{"formula": "YAu2(SO4)4", "sg": "#12", "case": "temperature: 600 K", "xc": "DFT-r2SCAN", "median mean free path of heat carriers [nm]": 5.8, "median group velocity vg of the heat carriers [km/s]": 2.3, "median τph (heat carriers) [ps]": 2.5}
{"formula": "cadmium zinc oxide (CdZn3O4)", "sg": "#31", "xc": "DFT-r2SCAN", "formation energy from the elements [eV/atom]": -1.52}
{"formula": "cesium zinc hydride (Cs3ZnH5)", "sg": "#140", "case": "p-type conduction", "xc": "r2SCAN with spin–orbit coupling", "thermoelectric power (TEP) at 900 K with doping of 1e+18 per cubic centimetre [μV K⁻¹]": 618, "thermoelectric power (TEP) at 900 K with doping of 1e+19 per cubic centimetre [μV K⁻¹]": 420, "thermoelectric power (TEP) at 900 K with doping of 1e+20 per cubic centimetre [μV K⁻¹]": 230, "thermoelectric power (TEP) at 900 K with doping of 1e+21 per cubic centimetre [μV K⁻¹]": 79}
{"formula": "Na3MgHP2O8", "sg": "P-1", "case": "electrons", "xc": "HSE06 with spin–orbit coupling", "thermoelectric power (TEP) at 600 K with doping of 1e+18 per cubic centimetre [μV K⁻¹]": -490, "thermoelectric power (TEP) at 600 K with doping of 1e+19 per cubic centimetre [μV K⁻¹]": -295, "thermoelectric power (TEP) at 600 K with doping of 1e+20 per cubic centimetre [μV K⁻¹]": -122}